Compound  System  Theory  Remark  Energy relative to the wurtzite phase [meV per formula unit]
GaN:Be,O (layered hexagonal, planarity enforced, Be = 2.08% of cations, O = 2.08% of anions)  σ = 0, single SQS configuration, Ga47BeN47O  PBEsol  not checked against measurements  455.2